1. amorphous InGaZnO4 of low density (5.24 g/cm³), Zn atom (bonded to 4 O; 3.64 Å from the defect) at interstitial H (charge +1; as a hydroxyl; nearest metals In at 2.6 Å, In at 2.7 Å, In at 2.7 Å, Zn at 2.7 Å and Zn at 3.6 Å): LAK on r²SCAN geometries (remark: such values missed their lab check; a learned potential made the glass; the sign means little, as η is near 1) zinc-67 quadrupolar coupling C_Q 24.6 MHz
2. methylated amorphous SiO2 with 2.8 Si-CH3/nm² and 1.4 OH/nm² (model of SiOCH), reaction O-H* + Mo(NMe2)4 → O-Mo(NMe2)3* + HNMe2 (Mo(NMe2)4 = tetrakis(dimethylamido)molybdenum), 1.45 nm² cell: ωB97M-V//r²SCAN+rVV10 (remark: not checked against measurements; its electronic state is in doubt; one patch of a glass that a learned potential made; the slab may have a lower form) energy of the adsorbed products relative to the separated reactants -1.47 eV, E_des of the gaseous product 0.63 eV